Formula & Symmetry & Theory & Result \\
\hline
ZnNiRuO$_4$ & Imm2, no. 44 & r2SCAN+U & shear modulus of elasticity 62 GPa; tensile modulus 167 GPa \\
Sc2Fe9Ga4Si2 & R-3m & r2SCAN & formation energy from the elements -0.3 eV per atom \\
Ca$_3$WInAs$_5$ & Pm, no. 6 & r2SCAN & density 5.19 g/cm3; energy above the lowest-energy combination of other phases 122 meV per atom; cohesive energy 3.85 eV per atom; total density of states (TDOS) at E$_F$ 0.12 per eV per atom \\
Ru$_5$B$_2$ & P6$_3$/mmc, no. 194 & r2SCAN & V/N 12 Å3/atom \\